Within r²SCAN, monoclinic O5Sr2W (space group C2) is found to have a K0 of 63 GPa.
rhombohedral Ag3Al3Cu (space group R3) was studied in PET-MAD-S 1.6 (machine-learned potential), where its K0 equals 91 GPa.
Ba3MgO (space group Pm-3m) was studied in GGA-PBEsol, where its K0 equals 29 GPa.
Within SevenNet-l3i5 (machine-learned potential), tetragonal BrCsF (space group I4/mmm) is found to have a K0 of 13 GPa.
Within PET-OMat-S (machine-learned potential), monoclinic LaPSb5Y5 (space group Cm) is found to have a K0 of 59 GPa.
Within GGA-PBEsol, orthorhombic Ag2Cd6SrZn2 (space group Amm2) is found to have a K0 of 63 GPa.
Within SevenNet-0 (machine-learned potential), cubic Al2CTi6 (space group Fm-3m) is found to have a K0 of 124 GPa.
Within SevenNet-l3i5 (machine-learned potential), triclinic Cl3CsGa (space group P-1) is found to have a K0 of 7 GPa.
Within GGA-PBEsol, monoclinic Ca2InPd2 (space group C2/c) is found to have a K0 of 65 GPa.
Within GGA-PBEsol, trigonal CdCl6CsTl (space group P312) is found to have a K0 of 15 GPa.
orthorhombic SnTe4Zr (space group Imma) was studied in GGA-PBEsol, where its K0 equals 28 GPa.
Al3InN4 (space group Pm-3m) was studied in r²SCAN, where its K0 equals 246 GPa.
Within r²SCAN, monoclinic CaCuLaPd (space group Pm) is found to have a K0 of 53 GPa.
tetragonal Ba2MgSr (space group P4mm) was studied in GGA-PBEsol, where its K0 equals 12 GPa.
Within GGA-PBEsol, tetragonal In2Rh2Sn (space group P4/mbm) is found to have a K0 of 134 GPa.
tetragonal STeZn2 (space group I-42d) was studied in Stillinger-Weber (force field), where its K0 equals 91 GPa.
Within GGA-PBEsol, trigonal C4Si3Ti (space group P3m1) is found to have a K0 of 206 GPa.
Within MACE-MPA-0 (machine-learned potential), tetragonal CaSr3Zn2 (space group P4mm) is found to have a K0 of 21 GPa.
ScFeCo2C (space group P4/mmm) was studied in GGA-PBEsol, where its K0 equals 235 GPa.
tetragonal Fe5TaTi4 (space group P4/mmm) was studied in r²SCAN (remark: doubtful), where its K0 equals 38 GPa.
tetragonal CrMoNb6 (space group I4/mmm) was studied in GGA-PBEsol, where its K0 equals 200 GPa.
orthorhombic CoMgZr (space group Cmcm) was studied in MACE-MPA-0 (machine-learned potential) (remark: doubtful: it relaxed to a cell whose proportions differ from the given one's by over 8%), where its K0 equals 66 GPa.
Within PET-OMat-S (machine-learned potential), monoclinic Ga2In3P3Sb2 (space group Cm) is found to have a K0 of 51 GPa.
orthorhombic Al3Ti3Zr2 (space group F222) was studied in MACE-MPA-0 (machine-learned potential), where its K0 equals 112 GPa.
Zr2PtGeSi (space group C2/m) was studied in r²SCAN, where its K0 equals 165 GPa.
rhombohedral Co6Nb6Ta (space group R-3m) was studied in PET-OMat-S (machine-learned potential), where its K0 equals 189 GPa.
orthorhombic In2N4SnZn (space group Pmm2) was studied in GGA-PBEsol, where its K0 equals 136 GPa.
triclinic Ba2SSr4Te5 (space group P-1) was studied in HSE12s, where its K0 equals 35 GPa.
Within PET-MAD-S 1.6 (machine-learned potential), trigonal AsCNbTi (space group P-3m1) is found to have a K0 of 168 GPa.
CaCdC4N4S4 (space group C2) was studied in GGA-PBEsol, where its K0 equals 12 GPa.
Within PET-OMat-S (machine-learned potential), orthorhombic Li3PSe4 (space group Pmn21) is found to have a K0 of 25 GPa.
orthorhombic Cd4HgS4Se (space group Imm2) was studied in PET-MAD-S 1.6 (machine-learned potential), where its K0 equals 57 GPa.